First-principles data

[DFT-HSE06] triclinic CaZrGeO₅ (space group P-1): computed Eg (direct) = 5.68 eV
[DFT-PBEsol] tetragonal HfCuGe (space group I4/mmm): formation energy = -0.57 eV/atom
[DFT-HSE06] Ca2Mg(BO3)2 (space group C2/m): formation energy = -2.90 eV/atom
[r2SCAN+rVV10] cubic Hf₂MoIn (space group Fm-3m): atomic volume = 19.5 A^3/atom